Calculations on Pt on Si's site next to interstitial O in diamond cubic Si (Fd-3m) (charge +1, spin 1/2, about Cs symmetry, nucleus: Si with 4 Si at 2.35 to 2.36 Å, 5.84 Å from the atom with the most spin, mean of 2 alike) with PBEsol on HSE06 geometries (remark: probably depends on the cell's size; the isotropic part lacks core polarization) yield a ²⁹Si isotropic hf coupling (A$_{xx}$ + A$_{yy}$ + A$_{zz}$)/3 of -7.89 MHz and a b(²⁹Si) (A∥ = a + 2b) of -2.75 MHz.